With transition-state theory on ωB97M-V//r2SCAN+rVV10, we obtain for the reaction OH* + AcOH → OAc* + H2O (AcOH = acetic acid) on a-SiO2 slab with 4.1 surface OH per nm² (1.45 nm² surface unit cell, gas-phase pressure of 10 Pa) (remark: r2SCAN+rVV10 missed its lab check on sticking probabilities; one patch of a glass that a learned potential made; the slab has a lower form) a base-10 logarithm of the per-site net rate in s⁻¹ at 150 °C, assuming no competing reactions of -2.3, a base-10 logarithm of the per-site net rate in s⁻¹ at 250 °C, assuming no competing reactions of -2.1, a base-10 logarithm of the per-site net rate in s⁻¹ at 350 °C, assuming no competing reactions of -1.9 and a base-10 logarithm of the per-site net rate in s⁻¹ at 450 °C, assuming no competing reactions of -1.8.
With RPBE//r2SCAN+rVV10, we obtain for the etch step (*Si)3Si• + F2(g) → (*Si)3SiF + F(g) (the dangling bond taking F from F2) on hydrogen-terminated silicon (111) with one Si-H bond per top-layer atom (cell area 1.15 nm²) (remark: r2SCAN+rVV10 missed its lab check on barriers; no saddle was found; other bonds change too; semilocal DFT tends to lower or remove radicals' barriers) a ΔE_overall (maximum of later-state minus earlier-state energy, incl. desorption) of 2.96 eV.
Calculations on Hf0.5Zr0.5O2:Be (3.12 cat%) in the monoclinic P21/c phase with compensating V_O on 1.56% of sites (on a (111) polar-phase template at -2% epitaxial strain, in its own energetically favored orientation, one Zr16Hf15BeO63 quasirandom configuration) with r2SCAN+rVV10 (remark: the monoclinic phase is strongly distorted) yield a crystallographic density of 7.791 g/cm^3 and an effective infrared-active mode frequency of 310 cm⁻¹.
Calculations on EtSH adsorbed on bare hexagonal La2O3(0001) (0.83 intact molecules per nm²) with r2SCAN+rVV10 (remark: at best metastable, as a reacted form is lower in r2SCAN+rVV10) yield a distortion energy of the surface on adsorption of 0.03 eV, a ΔE_def of the adsorbate of 0.03 eV, an E_int between the deformed adsorbate and surface of -0.67 eV and a non-local dispersion part of the adsorption energy of -0.27 eV.
Calculations on Mg and Hf co-doped wurtzite AlN (16.7% and 16.7% of cation sites, respectively) ((0001) film, εxx = εyy = -2%, single SQS cell (Al32Mg8Hf8N48)) with r2SCAN+rVV10 (remark: not checked against measurements) yield a piezoelectrically stiffened longitudinal sound velocity along the c axis of 8.05 km s⁻¹.
Calculations on gaseous SiF3(NH3) (name: amminetrifluorosilicon) with B2GP-PLYP-D3(BJ)//ωB97X-D3(BJ) (remark: not checked against measurements) yield an ionisation energy (vertical) of 8.22 eV, an adiabatic IE of 5.44 eV, a VEA of 0.62 eV, an adiabatic electron affinity (optimised anion fragmented but still loosely held together) of 2.17 eV and an anion VDE (anion is a weakly bound complex of fragments) of 3.45 eV.
With LDA, we obtain for AP-stacked bilayer SnSe2 along the sliding path from AbC AcB to AbC BaC (biaxial strain of +4%, stacking sequence read from the bottom up, capital letters denote anions) (remark: not checked against measurements; the LDA lacks long-range dispersion) an interlayer binding energy of 16.87 meV/Å².
Calculations on F⁻-induced Si–N bond scission in Si(OH)3-NH2 (a cluster representing silicon nitride) in water (1 further explicit water, etchant at 1 mol/L, associative path) with PBE0-D3(BJ)/SMD//B3LYP-D4 (remark: this method missed its lab check; in ωB97M-V/SMD it lies below a neighboring minimum, so is no barrier from that side; with so few waters the separated reactants lie too high, so the etchant seems too reactive) yield a G(TS3, H transfer) − G(isolated reactants) at 25 °C of 2.5 kJ mol⁻¹.